DFT results

compound, symmetry, system, theory, remark, result, experiment
Li2CoP4O12, "Pnma, orthorhombic", -, HSE06, the magnetic order is undecided, magnetization M 0.00 μB per atom, -
magnesium bismuthide, "R-3, rhombohedral", -, r²SCAN, -, theoretical bandgap energy 0.64 eV, "Mg3Bi2 (amorphous): optical gap = 0.42 eV (film, annealed at 200 K, 40.4 at.% Bi, optical absorption)"
ZrC2N4, "C2/c, monoclinic", -, r²SCAN+rVV10, -, magnetization M 0.00 μB per atom, -
Li2Fe2Ru2O9, Pbcn, (010) surface, r²SCAN, -, surface energy γ 1.20 J/m², -
ScPdB, "P-62m, hexagonal", -, r²SCAN, -, compression modulus 155 GPa, -
Fe6SiAs2, "P-62m, hexagonal", -, r²SCAN, -, formation enthalpy -0.05 eV per atom, -
thallium gallium diselenide, "I4/mcm, tetragonal", (110) slab, r²SCAN+rVV10, -, surface energy γ 0.29 J/m², -
Be3Zn3P4, Pm, -, "r²SCAN, harmonic", -, "lowest zone-center optical phonon frequency from r2SCAN (imaginary modes shown as negative) 53 cm^-1; maximum Γ-point phonon frequency ω_max (r²SCAN, no non-analytic term correction) 572 cm^-1; lowest r2SCAN phonon frequency at zone-boundary points q = G/2 (negative if imaginary) 38 cm^-1; largest-magnitude imaginary frequency in the r2SCAN phonon spectrum (shown as negative, 0 if none) 0 cm^-1; maximum phonon wavenumber at the r2SCAN level 591 cm^-1; mean vibrational frequency from the r²SCAN functional 270 cm^-1", -
La3YO6, C2/m, start: r²SCAN, G0W0 from r²SCAN, -, lowest direct QP gap from one-shot GW starting from r2SCAN 5.94 eV; smallest vertical gap minus band gap by single-shot GW on r2SCAN orbitals 0.18 eV, -
Si3B22C4, "P1, triclinic", (10-1) slab, r²SCAN, may be polar, surface energy γ 2.71 J/m², -
Co5Ni2In11, "F222, orthorhombic", -, r²SCAN, -, shear modulus μ 38 GPa; Young's modulus E 101 GPa, -
ZrTiFe4, "F-43m, cubic", -, r²SCAN, -, formation enthalpy -0.21 eV per atom, -
Ru2Ag3As5, Cmc21, -, r²SCAN+rVV10, -, formation enthalpy -0.15 eV per atom, -
GaTi2SbO8, "P2/m, monoclinic", -, r²SCANh, -, average volume per atom 10.6 Å3/atom, -
InAl4As5, "C2, monoclinic", -, r²SCAN+rVV10, -, magnetization M 0.00 μB per atom, -
Gd2TaO5, "Cm, monoclinic", -, r²SCAN, the magnetic order is undecided, magnetization M 0.00 μB per atom, -